Mo3B [No. 63] / G0W0 from r2SCAN / lifetime of electrons at 2 eV by G0W0: 8.3 fs / inelastic mean free path of electrons at 2 eV by G0W0: 2.7 nm / inelastic mean free path of electrons at 5 eV by G0W0: 0.9 nm / lifetime of holes at 2 eV by G0W0: 7.9 fs / inelastic mean free path of holes at 2 eV by G0W0: 2.1 nm
CrPd4 [No. 87] / r2SCAN, with independent particles / film's extinction coefficient k at 365 nm: 2.97 / film's refractive index n at 365 nm: 1.78
KPt2S3 [R-3m] / r2SCAN+rVV10 / largest acousto-optic figure of merit for longitudinal sound: 90.47 10⁻¹⁵ s³/kg / largest Brillouin figure n⁷p²/ρv: 1810 10⁻⁹ m² s/kg / change of the mean refractive index with pressure: 28.12 10⁻³ per GPa / largest stress-optic coefficient: 47.16 per TPa
Sc6MoO12 [No. 148] / G0W0 with spin-orbit coupling / calculated band gap: 4.1 eV